TiSi2 [Cmcm], randomly placed interstitial O atoms, 6.1 per 100 lattice sites
functional: PBEsol
root-mean-square displacement of the atoms from their lattice sites: 0.16 Å
largest principal strain against the perfect crystal at equal volume (in any cell, uncertain by up to 2 points): 1.5 %
mean number of Si neighbors of an interstitial: 1.6
mean number of Ti neighbors of an interstitial: 3

Ni2Si [Pnma], Ni lattice sites left vacant at random, 12.0 defects per 100 lattice sites, i.e. 18% of the Ni sublattice
functional: PBEsol
root-mean-square displacement of the atoms from their lattice sites: 0.18 Å
largest principal strain against the perfect crystal at equal volume (in any cell, uncertain by up to 2 points): 2.4 %